[r2SCAN] a-In-Ga-O (cation ratio In:Ga = 1:1), In atom (bonded to 4 O; to 5 O without the defect; 2.69 Å from the defect) at an O vacancy holding two H (charge +2; as one H on metal and a hydroxyl; the missing O was bonded to 3 In and 1 Ga; nearest metals In at 2.0 Å, In at 2.2 Å, Ga at 2.4 Å, In at 2.8 Å and In at 3.8 Å) (remark: such values missed their lab check, which had only other elements; a learned potential made the glass): ¹¹⁵In quadrupolar coupling constant C_Q = 313 MHz, asymmetry parameter of the nuclear quadrupole interaction = 0.89